At the rVV10 level, ScSbSe2Te (space group Cm) shows a min. optical phonon freq. at Γ (imag. as negative) of 46.84 1/cm.

According to PET-OMat-S (machine-learned potential), CaMgSi2P4 (space group I-4, no. 82) (remark: without LO-TO splitting) has a maximum zone-center phonon frequency (no LO-TO splitting) of 496 1/cm.

At the mBEEF level, Sn2Si3Ge (space group P2_1, no. 4) (remark: doubtful: it includes the strain energy of another functional's geometry) shows a ΔH_mix relative to SiGe (P21) and SnSi (P21) of -9.931 meV/atom.

At the r2SCAN+SOC level, the (110) surface of Mg4Pt5Al (space group P4/mmm) (8.3 Å film) shows a vacuum work function of 4.25 eV.